Calculations on Ir$_{C}$ in 4H-SiC (polytype 4H, cubic (k) C lattice site, charge state q = +1) with r2SCAN meta-GGA yield a distance between Ir and its 3 nearest Si neighbours of 2.19 Å, a force constant k of the Ir–Si stretch (3 nearest Si atoms) of 19.9 eV/Å², an Ir–Si distance (4th nearest Si atom) of 2.21 Å and a spring constant along the line from iridium to the 4th closest silicon atom of 18.8 eV/Å².